First-principles data

| crystal | case | functional | remark | result |
|---|---|---|---|---|
| the aqueous cleavage of the Si-Si bond of SiH2(OH)-SiH2PH2 (a cluster model of phosphorus-doped silicon) by HF2⁻ | 3 further explicit waters, etchant at 1 mol/L, associative path | LC-ωPBE-D3(BJ)/SMD//B3LYP-D4 | this method missed its lab check; in ωB97M-V/SMD it lies below a neighboring minimum, so is no barrier from that side | Gibbs energy of the third transition state relative to the separated reactants (3 H transfers, 25 °C) 66.9 kJ/mol |
| amorphous In-Zn oxide (In:Zn = 5:1) | O atom (bonded to 3 In and 1 Zn; 2.96 Å from the defect) at interstitial H (charge -1; as H on metal; nearest metals In at 1.9 Å, In at 2.0 Å, In at 2.7 Å, In at 2.9 Å and In at 3.4 Å) | r2SCAN meta-GGA | such values missed their lab check; a learned potential made the glass; usually not the lowest form at this charge; includes a lasting rearrangement of the glass | quadrupole coupling C_Q of ¹⁷O -2.22 MHz; field-gradient asymmetry η 0.66 |
| reaction cyclo[CH(SiCl2)CHCHCHCH]* → (Cp)* + SiCl2* on Si-terminated ZrSi2(021) (axes c < a < b) | - | r2SCAN+rVV10//rev-vdW-DF2 | the same calculation in rev-vdW-DF2 missed its lab check | activation barrier from the adsorbed reactant 0.74 eV |
| single gas-phase pair of neutral Co and Au atoms | lowest state found, referenced to the free atoms | scalar-relativistic Hartree-Fock | not checked against measurements | interaction energy (0.8 Å apart) 439.3 eV; interaction energy (0.9 Å apart) 265.2 eV; interaction energy (1 Å apart) 166.4 eV; interaction energy (1.1 Å apart) 107.1 eV; interaction energy (1.2 Å apart) 70.43 eV; interaction energy (1.3 Å apart) 47.49 eV |
| polar o-Hf0.5Zr0.5O2 co-doped on the cation sublattice with La (3.12%) and Ta (3.12%) | zero external stress, random alloy modelled by one Hf15Zr15LaTaO64 SQS | r2SCAN+rVV10 | - | volume per cation site 33.81 Å³; mean polar displacement of the anions from their fluorite sites 0.285 Å |
| amorphous SiOCN with 11% H (modelled as Si40O40N18C10H14) | reaction Si-C + H2 → Si-H + H-C of one molecule with one Si-C bond, at one 1.98 Å bond picked for a low transition state, with the attacked Si bonded to 2 O, 1 N and 1 C, and the leaving C to 2 H and 2 Si at angles of 97°, 109° and 140° to the bond | r2SCAN+rVV10 | barely checked against measurements; the glass is a bond-switching model; other bonds change too; probably about 0.2 eV too low, to judge by coupled cluster on molecules | transition-state energy (relative to the free gas and the empty glass) 1.67 eV; activation barrier (from the molecule's lowest state beside the bond) 1.80 eV |
| monoclinic Ga2O3 | Au substituting for Ga (Au_{Ga}), net charge +2, at the Ga lattice position having 6 O atoms 1.94 to 2.07 Å away | r2SCAN meta-GGA | such values missed their lab check | initial-state O 1s binding-energy shift from the perfect crystal (one atom 2.0 Å from the defect's centre, the 3rd highest in value of 3 sorts there) 1.79 eV; initial-state O 1s binding-energy shift from the perfect crystal (mean over 3 atoms 2.0 Å from the defect's centre, the 2nd highest in value of 3 sorts there) 2.01 eV; initial-state O 1s binding-energy shift from the perfect crystal (mean over 2 atoms 2.0 Å from the defect's centre, the highest in value of 3 sorts there) 2.06 eV; initial-state O 1s binding-energy shift from the perfect crystal (one atom 3.4 Å from the defect's centre) 0.79 eV |
| amorphous In-Zn-O with In:Zn = 1:3 | O atom (bonded to 2 In and 2 Zn; 3.46 Å from the defect) at interstitial H (charge -1; as a hydroxyl; nearest metals Zn at 2.0 Å, Zn at 2.2 Å, Zn at 2.6 Å, In at 2.6 Å and Zn at 2.7 Å) | r2SCAN meta-GGA | not checked against measurements; a learned potential made the glass; it may ionize in a larger cell; metals trap two of the electrons, and in HSE06 such forms are almost never as stable as charge +1; without the cell's charged background, about 0.2 eV higher per unit of positive charge; with the core hole its sign may differ | initial-state O 1s binding-energy shift (relative to its element's mean in the defect-free film) -0.03 eV; initial-state O 1s binding-energy shift (relative to the same atom without the defect) -0.17 eV |